Calculated properties

AgLa4N (space group Pmmn) by r²SCAN → N 2p electron count per atom (filled states) 3.8, centroid of the occupied N 2p PDOS (EF = 0) -3.28 eV
InMgBa2 (space group Cmcm) by r²SCAN → Ba 5p electron count per atom (filled states) 6.0, centroid of the occupied Ba 5p PDOS (EF = 0) -14.43 eV, In 5s electron count per atom (filled states) 1.7, centroid of the occupied In 5s PDOS (EF = 0) -5.20 eV, In 5p electron count per atom (filled states) 3.6, centroid of the occupied In 5p PDOS (EF = 0) -1.18 eV
Sc4SbTe4 (space group C2/m) by r2SCAN+rVV10 → Sc 3d electron count per atom (filled states) 1.8, centroid of the occupied Sc 3d PDOS (EF = 0) -3.00 eV, Sb 5s electron count per atom (filled states) 1.6, centroid of the occupied Sb 5s PDOS (EF = 0) -10.00 eV, Sb 5p electron count per atom (filled states) 4.1, centroid of the occupied Sb 5p PDOS (EF = 0) -3.08 eV
CrScCa2O6 (space group P21/c) by r2SCAN+U → Sc 3d electron count per atom (filled states) 1.3, band center ε_3d − E_VBM of occupied Sc states -3.10 eV, Cr 3d electron count per atom (filled states) 3.9, band center ε_3d − E_VBM of occupied Cr states -4.04 eV, O 2p electron count per atom (filled states) 5.0, band center ε_2p − E_VBM of occupied O states -2.60 eV
Ga3IrY3 (space group C2/m) by r²SCAN → Ga 4p electron count per atom (filled states) 2.4, centroid of the occupied Ga 4p PDOS (EF = 0) -2.15 eV
ReNaRb2O4 (space group I-4) by r²SCAN → Rb 4p electron count per atom (filled states) 6.0, band center ε_4p − E_VBM of occupied Rb states -11.31 eV, Re 5d electron count per atom (filled states) 4.4, band center ε_5d − E_VBM of occupied Re states -4.68 eV, O 2p electron count per atom (filled states) 5.0, band center ε_2p − E_VBM of occupied O states -3.92 eV
C30H30Er2N2O16 (space group P-1) by r2SCAN+rVV10 → C 2p electron count per atom (filled states) 2.6, band center ε_2p − E_VBM of occupied C states -4.50 eV, O 2p electron count per atom (filled states) 4.7, band center ε_2p − E_VBM of occupied O states -2.85 eV
PdFe2CsCl8 (space group C2/m) by r2SCAN+U+rVV10 → Cs 5p electron count per atom (filled states) 6.0, band center ε_5p − E_VBM of occupied Cs states -7.64 eV, Fe 3d electron count per atom (filled states) 5.9, band center ε_3d − E_VBM of occupied Fe states -6.58 eV, Pd 4d electron count per atom (filled states) 9.0, band center ε_4d − E_VBM of occupied Pd states -1.38 eV
IrCo2Zr6 (space group Immm) by r²SCAN → Zr 4d electron count per atom (filled states) 3.1, centroid of the occupied Zr 4d PDOS (EF = 0) -2.01 eV, Co 3d electron count per atom (filled states) 7.9, centroid of the occupied Co 3d PDOS (EF = 0) -2.05 eV, Ir 5d electron count per atom (filled states) 7.9, centroid of the occupied Ir 5d PDOS (EF = 0) -3.19 eV
Pt17Co12 (space group I-43m) by r²SCAN → Co 3d electron count per atom (filled states) 7.6, centroid of the occupied Co 3d PDOS (EF = 0) -3.25 eV, Pt 5d electron count per atom (filled states) 9.0, centroid of the occupied Pt 5d PDOS (EF = 0) -3.64 eV
RuCoVSi (space group F-43m) by r²SCAN → Si 3p electron count per atom (filled states) 3.0, centroid of the occupied Si 3p PDOS (EF = 0) -4.70 eV
Sn2LaNaSe4 (space group P2/m) by r2SCAN+rVV10 → Se 4p electron count per atom (filled states) 4.7, band center ε_4p − E_VBM of occupied Se states -2.68 eV